C16H10N4O4 [P-1]
functional: r2SCAN+rVV10
nearest neighbours (C–H): 1.08 Å
nearest neighbours (C–N): 1.15 Å
nearest neighbours (C–O): 1.21 Å
nearest neighbours (C–C): 1.38 Å

Pd14CuIn [Amm2]
functional: r²SCAN
nearest neighbours (Pd–Cu): 2.74 Å
nearest neighbours (Pd–Pd): 2.74 Å
nearest neighbours (Pd–In): 2.75 Å

LiCa2Ge3 [No. 58]
functional: r²SCAN
nearest neighbours (Ge–Ge): 2.44 Å
nearest neighbours (Li–Ge): 2.69 Å
nearest neighbours (Ca–Ge): 2.95 Å

K3AuSe2 [No. 167]
functional: r2SCAN+rVV10
nearest neighbours (Au–Se): 2.43 Å
nearest neighbours (K–Se): 3.28 Å

C17H11CoN3O4 [No. 7]
functional: r2SCAN+rVV10
nearest neighbours (C–H): 1.08 Å
nearest neighbours (C–O): 1.24 Å
nearest neighbours (C–N): 1.33 Å
nearest neighbours (C–C): 1.38 Å
nearest neighbours (Co–O): 1.99 Å

Sr3LaMn4O12 [No. 229]
functional: r2SCAN+U
nearest neighbours (Mn–O): 1.92 Å
nearest neighbours (La–O): 2.67 Å
nearest neighbours (Sr–O): 2.71 Å

Sr2ZnP2 [No. 72]
functional: r2SCAN+rVV10
nearest neighbours (Zn–P): 2.47 Å
nearest neighbours (Sr–Zn): 3.07 Å

ZnIn2Sn [P4/mmm]
functional: r²SCAN
nearest neighbours (Zn–In): 3.00 Å
nearest neighbours (Sn–Sn): 3.29 Å